DFT results

We ran r²SCAN+rVV10 on monoclinic Y5ZrSb6 (C2/m) and found that its imaginary part of the dielectric constant due to interband transitions at 0.5 eV is 5.4, its imaginary part of the dielectric constant due to interband transitions at 0.75 eV is 6.9, its imaginary part of the dielectric constant due to interband transitions at 1 eV is 8.8, its imaginary part of the dielectric constant due to interband transitions at 1.25 eV is 9.0, its imaginary part of the dielectric constant due to interband transitions at 1.5 eV is 10 and its imaginary part of the dielectric constant due to interband transitions at 2 eV is 14.

We ran r²SCAN on tetragonal ScMgZrZn (P4mm) and found that its imaginary part of the dielectric constant due to interband transitions at 0.5 eV is 46, its imaginary part of the dielectric constant due to interband transitions at 0.75 eV is 38, its imaginary part of the dielectric constant due to interband transitions at 1 eV is 39, its imaginary part of the dielectric constant due to interband transitions at 1.25 eV is 35, its imaginary part of the dielectric constant due to interband transitions at 1.5 eV is 28 and its imaginary part of the dielectric constant due to interband transitions at 2 eV is 21.

When hexagonal ScNi2Sn (P63/mmc) is calculated with r²SCAN, the imaginary part of the dielectric constant due to interband transitions at 0.5 eV is 19, the imaginary part of the dielectric constant due to interband transitions at 0.75 eV is 9.6, the imaginary part of the dielectric constant due to interband transitions at 1 eV is 18, the imaginary part of the dielectric constant due to interband transitions at 1.25 eV is 24, the imaginary part of the dielectric constant due to interband transitions at 1.5 eV is 20 and the imaginary part of the dielectric constant due to interband transitions at 2 eV is 18.

When La2RhAu3 (Pmm2) is calculated with r²SCAN, the imaginary part of the dielectric constant due to interband transitions at 3 eV is 11 and the imaginary part of the dielectric constant due to interband transitions at 5 eV is 7.2.

We ran r²SCAN on tetragonal La2Ni3PdGe4 (P-4m2) and found that its imaginary part of the dielectric constant due to interband transitions at 3 eV is 11 and its imaginary part of the dielectric constant due to interband transitions at 5 eV is 8.7.

We ran r²SCAN on rhombohedral Co3NiSi4 (R3) and found that its imaginary part of the dielectric constant due to interband transitions at 0.5 eV is 2.0, its imaginary part of the dielectric constant due to interband transitions at 0.75 eV is 12, its imaginary part of the dielectric constant due to interband transitions at 1 eV is 22, its imaginary part of the dielectric constant due to interband transitions at 1.25 eV is 16, its imaginary part of the dielectric constant due to interband transitions at 1.5 eV is 12 and its imaginary part of the dielectric constant due to interband transitions at 2 eV is 15.

We ran r²SCAN on tetragonal La2Rh4CuSb3 (P-4m2) and found that its imaginary part of the dielectric constant due to interband transitions at 3 eV is 11 and its imaginary part of the dielectric constant due to interband transitions at 5 eV is 7.3.

When orthorhombic Y2Cu3Si (Pmm2) is calculated with r²SCAN, the imaginary part of the dielectric constant due to interband transitions at 0.5 eV is 49, the imaginary part of the dielectric constant due to interband transitions at 0.75 eV is 34, the imaginary part of the dielectric constant due to interband transitions at 1 eV is 34, the imaginary part of the dielectric constant due to interband transitions at 1.25 eV is 23, the imaginary part of the dielectric constant due to interband transitions at 1.5 eV is 19 and the imaginary part of the dielectric constant due to interband transitions at 2 eV is 12.

When rhombohedral PaHCl (R-3m) is calculated with r²SCAN+rVV10, the imaginary part of the dielectric constant due to interband transitions at 0.5 eV is 33, the imaginary part of the dielectric constant due to interband transitions at 0.75 eV is 14, the imaginary part of the dielectric constant due to interband transitions at 1 eV is 16, the imaginary part of the dielectric constant due to interband transitions at 1.25 eV is 22, the imaginary part of the dielectric constant due to interband transitions at 1.5 eV is 19 and the imaginary part of the dielectric constant due to interband transitions at 2 eV is 9.7.

We ran r²SCAN on titanium tin carbide MAX phase and found that its imaginary part of the dielectric constant due to interband transitions at 3 eV is 14 and its imaginary part of the dielectric constant due to interband transitions at 5 eV is 12.

When orthorhombic IrIn2Sn (Cmcm) is calculated with r²SCAN, the imaginary part of the dielectric constant due to interband transitions at 3 eV is 19 and the imaginary part of the dielectric constant due to interband transitions at 5 eV is 9.5.

We ran r²SCAN on CoRu2Al3 (P4/mmm) and found that its imaginary part of the dielectric constant due to interband transitions at 3 eV is 9.9 and its imaginary part of the dielectric constant due to interband transitions at 5 eV is 5.7.